r2SCAN+rVV10 run on R-3m YOF(0001) on I4/mmm Bi2O2Se(101) finished: work of interfacial separation = 0.26 J m-2, shortest interatomic distance across the interface = 2.85 Å, potential step due to the interface dipole = -0.18 eV
r2SCAN+rVV10 run on Mo(110)/Si₃N₄(0001) (α-silicon nitride structure) (remark: this method failed its lab check) finished: work of separation (WoS) = 2.78 J m-2, adhesion work (no more than twice the surface energy of the metal) = 2.78 J m-2, Young's contact angle = 100 deg
r2SCAN+rVV10 run on film of CaCrO₄(100) [I4₁/amd] on MgF₂(100) [P4₂/mnm] finished: work of interfacial separation = 0.31 J m-2, shortest interatomic distance across the interface = 2.09 Å, potential step due to the interface dipole = -0.65 eV
r2SCAN+rVV10 run on film of Ta(111) [Im3̄m] on RuB₂(100) [Pmmn] finished: work of interfacial separation = 4.73 J m-2, shortest interatomic distance across the interface = 2.24 Å, contact potential Vc = -1.21 eV
r2SCAN+rVV10 run on bilayer AgTe (remark: this method failed a lab check: work of separation) finished: interlayer separation energy = 0.375 J m-2
r2SCAN+rVV10 run on film of AuBr(001) [P4₂/ncm] on InGaAs₂(001) [P4̄m2] [zincblende (100)] finished: work of interfacial separation = 0.30 J m-2, shortest interatomic distance across the interface = 3.29 Å, potential step due to the interface dipole = -0.47 eV
r2SCAN+rVV10 run on film of Y₂C₃(110) [I4̄3d] on SrHg(110) [Pm3̄m] finished: work of interfacial separation = 1.66 J m-2, shortest interatomic distance across the interface = 2.75 Å, contact potential Vc = 0.19 eV
r2SCAN+rVV10 run on film of La₂Hf₂O₇(110) [Fd3̄m] on Lu₂WO₆(001) [P2/c] finished: work of interfacial separation = 1.77 J m-2, shortest interatomic distance across the interface = 1.90 Å, potential step due to the interface dipole = -0.39 eV